Calculated properties

## triclinic Sn6Sb2TeSe3 [P-1], neutral interstitial antimony, 36-atom supercell
LDA results
DOS within ~0.4 eV of E_F: 0.347 states/eV per atom